Formula & Symmetry & Functional & Result \\
\hline
tetragonal ordered Ge$_{0.5}$Si$_{0.5}$C & P$\bar{4}$m2 & GW (G0W0@r2SCAN) & computed lowest direct bandgap 2.772 eV \\
orthorhombic LaZnGa & Imm2 & r²SCAN & ρ$_{calc}$ 6.740 g/cm³; average distance from each atom to its closest neighbor 2.787 Å; lattice parameter a 4.626 Å; cell parameter along the b axis 7.686 Å; unit-cell edge length c 7.595 Å; average distance from Ga to its 3 nearest neighbors 2.652 Å \\